DFT results

RbTlS (P3m1), (11-20) surface, 10.7 Å film by PBEsol → CBM depth below vacuum 2.26 eV
SnP2O6F2 (No. 147), 2D form, 2-layer stack by r2SCAN → CBM depth below vacuum 3.43 eV
In2Ga2AlSb5 (I-4m2), (100) surface, 4.4 Å film by HSE06 → CBM depth below vacuum 3.75 eV
Ta2CuO6(1 0 0) slab (No. 2), film 3.6 angstroms in thickness by HSE06 (remark: not the ground state) → CBM depth below vacuum 4.15 eV
Al4PAs3(11-20) slab (No. 156), film 6.0 angstroms in thickness by SCAN+rVV10 → CBM depth below vacuum 4.44 eV
MnMg2Cl6, neutral Mn-on-Mg antisite defect (Mn_Mg) in a sheet, 27-atom host supercell by r2SCAN+rVV10 → CBM depth below vacuum 3.77 eV
orthorhombic Cu2BaS2(0 0 1) slab, film 15.3 angstroms in thickness by PBEsol → CBM depth below vacuum 2.01 eV
CsInBr3 (R-3), (10-10) surface, 7.0 Å film by LDA → CBM depth below vacuum 3.75 eV
KMnF3, (100) film, about 9 Å thick, with Cl for the outermost F by PBEsol → CBM depth below vacuum 3.65 eV
Sn4TiS5Se5, 2D form by HSE06 → CBM depth below vacuum 5.47 eV
Ga2HgSe2, film, in (010) orientation,, film thickness ca. 9 Å, Miller–Bravais indices {11-20} in the hexagonal parent, S substitution at the outermost Se positions by sX-LDA → CBM depth below vacuum 4.28 eV
Zn2Cd3MgS6, film, in (10-10) orientation,, ~12 Å slab cut parallel to the {11-20} planes of the hexagonal parent structure by HSE06 → CBM depth below vacuum 3.59 eV